Calculated properties

According to r²SCAN+rVV10, Nd2Pt2O7 (Fd-3m) (remark: 4f levels left out) has a computed energy gap of 1.4 eV.